Computed values

Calculations on Li2TaSbO6 (R3) with LDA yield a mass density of 6.747 g/cm³, a mean nearest-neighbor separation of 1.949 Å, a cell length a of 5.084 Å, a cell length c of 13.61 Å and a ⟨d$_{NN}$⟩ (Sb site, 6-fold coordination) of 1.978 Å. Calculations on ScBiO$_3$ (P6$_3$/mmc) with PBEsol yield a mass density of 6.664 g/cm³, a mean nearest-neighbor separation of 2.226 Å, a cell length a of 3.686 Å, a cell length c of 12.79 Å and a ⟨d$_{NN}$⟩ (Bi site, 5-fold coordination) of 2.216 Å. With rev-vdW-DF2, we obtain for W$_2$S$_3$Se (P-6m2) (P-6m2-ordered, unlike-pair fraction 20%) a mass density of 8.053 g/cm³, a mean nearest-neighbor separation of 2.439 Å, a cell length a of 3.203 Å and a cell length c of 25.19 Å. With PBE, we obtain for TaAlN (P4/nmm) a mass density of 9.202 g/cm³, a mean nearest-neighbor separation of 2.321 Å, a cell length a of 2.950 Å, a cell length c of 9.204 Å and an average distance from the Al site to the atoms in its nearest-neighbour shell of 2.657 Å. Calculations on SrZrO$_3$ (Imma) with PBEsol yield a mass density of 5.507 g/cm³, a mean nearest-neighbor separation of 2.166 Å, a cell length a of 5.790 Å, a unit-cell parameter b of 8.131 Å, a cell length c of 5.811 Å and a min. NN distance for Zr of 2.084 Å. In the lab, SrZrO3 (Pnma) shows a density of 5.48 g/cm³. With PBE, we obtain for In$_3$AlSb$_4$ (R3m) a mass density of 5.130 g/cm³, a mean nearest-neighbor separation of 2.798 Å, a cell length a of 4.615 Å, a cell length c of 45.19 Å and an average distance from the Sb site to the atoms in its nearest-neighbour shell of 2.822 Å. Calculations on Zn$_4$SeTe$_3$ (P4mm) with rev-vdW-DF2 yield a mass density of 5.741 g/cm³, a mean nearest-neighbor separation of 2.658 Å, a cell length a of 4.234 Å, a cell length c of 11.67 Å and a ⟨d$_{NN}$⟩ (Zn site, 8-fold coordination) of 2.835 Å. Calculations on Lu3TaO7 (Cmmm) with PBE yield a mass density of 9.502 g/cm³, a mean nearest-neighbor separation of 2.078 Å, a cell length a of 7.268 Å, a unit-cell parameter b of 10.40 Å, a cell length c of 3.782 Å and an average distance from the Lu site to the atoms in its nearest-neighbour shell of 2.331 Å. With LDA, we obtain for zinc-blende BP (F-43m) a mass density of 3.060 g/cm³, a mean nearest-neighbor separation of 1.946 Å, a cell length a of 4.493 Å and a ⟨d$_{NN}$⟩ (P site, 4-fold coordination) of 1.946 Å. As measured, BP (F-43m) has a density of 2.97 g/cm³ (cubic) and a = 4.538 Å (sphalerite, 298 K, low-temperature form). With PBE, we obtain for cubic double perovskite MgSr$_2$TeO$_6$ a mass density of 5.460 g/cm³, a mean nearest-neighbor separation of 2.131 Å, a cell length a of 8.014 Å and a ⟨d$_{NN}$⟩ (Sr site, 12-fold coordination) of 2.834 Å. Calculations on TlO4Cl (F-43m) (-1.5% biaxial strain in the (001) plane) with PBE yield a mass density of 4.306 g/cm³, a mean nearest-neighbor separation of 1.764 Å, a min. O–1NN distance of 1.472 Å, a longest O–X distance (X = first-shell neighbor) of 1.472 Å and an out-of-plane strain normal to (001) of 1.656 %. When unstrained TlO4Cl (orthorhombic, Pnma) is measured, the density is 4.8 g/cm³. With PBE, we obtain for Cu$_2$SiO$_3$ (Cmc2$_1$) a mass density of 4.460 g/cm³, a mean nearest-neighbor separation of 1.721 Å, a cell length a of 10.90 Å, a unit-cell parameter b of 5.348 Å, a cell length c of 5.189 Å and a ⟨d$_{NN}$⟩ (Cu site, 4-fold coordination) of 2.294 Å. With PBE+D3(BJ), we obtain for Sn$_2$S$_3$Se (P2/m) a mass density of 4.924 g/cm³, a mean nearest-neighbor separation of 2.603 Å, a cell length a of 6.412 Å, a unit-cell parameter b of 3.708 Å, a cell length c of 11.70 Å and a cell angle beta (conventional cell) of 90.28 deg. With PBE, we obtain for ZnAuAg$_2$ (Pmm2) a mass density of 11.62 g/cm³, a mean nearest-neighbor separation of 2.848 Å, a cell length a of 2.944 Å, a unit-cell parameter b of 4.637 Å, a cell length c of 5.003 Å and a ⟨d$_{NN}$⟩ (Zn site, 12-fold coordination) of 2.887 Å. With r2SCAN, we obtain for K$_3$Li$_3$Bi$_2$ (P-6m2) a mass density of 3.362 g/cm³, a mean nearest-neighbor separation of 3.229 Å, a cell length a of 5.614 Å, a cell length c of 10.06 Å and an average distance from the Li site to the atoms in its nearest-neighbour shell of 3.556 Å. With PBEsol, we obtain for rock-salt ScN (Fm-3m) (+0.8% biaxial strain in the (001) plane) a mass density of 4.325 g/cm³, a mean nearest-neighbor separation of 2.228 Å, a min. Sc–1NN distance of 2.228 Å, a longest Sc–X distance (X = first-shell neighbor) of 2.254 Å and an out-of-plane strain normal to (001) of -0.393 %. As measured, unstrained ScN (cubic, Fm-3m) has a density of 4.21 g/cm³ (theoretical (fully dense) density). With PBE+D3(BJ), we obtain for Na$_2$Ga$_2$SSe$_3$ (P3m1) a mass density of 3.731 g/cm³, a mean nearest-neighbor separation of 2.650 Å, a cell length a of 3.778 Å, a cell length c of 16.36 Å and a ⟨d$_{NN}$⟩ (Na site, 4-fold coordination) of 2.852 Å. With PBE, we obtain for L12 NbCo3 (Pm-3m) (-1% biaxial strain in the (001) plane) a mass density of 9.465 g/cm³, a mean nearest-neighbor separation of 2.541 Å, a min. Co–1NN distance of 2.541 Å, a longest Co–X distance (X = first-shell neighbor) of 2.566 Å and an out-of-plane strain normal to (001) of 0.961 %. Calculations on MnFeCr$_4$S$_8$ (F-43m) (uniaxially strained by -2% along [110]) with PBEsol (remark: not the ground state) yield a mass density of 3.980 g/cm³, a mean nearest-neighbor separation of 2.315 Å, a min. Mn–1NN distance of 2.307 Å, a longest Mn–X distance (X = first-shell neighbor) of 2.314 Å and a mean lateral strain ε$_{lat}$ of 0.644 %. Calculations on KAlZr$_2$O$_6$ (Amm2) with PBEsol yield a mass density of 3.175 g/cm³, a mean nearest-neighbor separation of 1.961 Å, a cell length a of 7.245 Å, a unit-cell parameter b of 5.678 Å, a cell length c of 8.759 Å and an average distance from the Al site to the atoms in its nearest-neighbour shell of 1.823 Å. Calculations on HgGa$_3$ (P6$_3$/mmc) with PBEsol yield a mass density of 8.740 g/cm³, a mean nearest-neighbor separation of 2.971 Å, a cell length a of 6.095 Å, a cell length c of 4.840 Å and a ⟨d$_{NN}$⟩ (Hg site, 12-fold coordination) of 3.036 Å. Calculations on SiSn (P6$_3$mc) with PBE yield a mass density of 4.365 g/cm³, a mean nearest-neighbor separation of 2.624 Å, a cell length a of 4.279 Å, a cell length c of 7.042 Å and a min. NN distance for Sn of 2.624 Å. With PBEsol, we obtain for Mg3Hg3Zn2Se8 (Cmm2) a mass density of 5.716 g/cm³, a mean nearest-neighbor separation of 2.513 Å, a cell length a of 8.403 Å, a unit-cell parameter b of 8.418 Å, a cell length c of 11.80 Å and a ⟨d$_{NN}$⟩ (Mg site, 4-fold coordination) of 2.571 Å. Calculations on MoWSb2 (P-3m1) with PBE yield a mass density of 10.01 g/cm³, a mean nearest-neighbor separation of 2.727 Å, a cell length a of 4.384 Å, a cell length c of 5.218 Å and a ⟨d$_{NN}$⟩ (Mo site, 8-fold coordination) of 2.790 Å.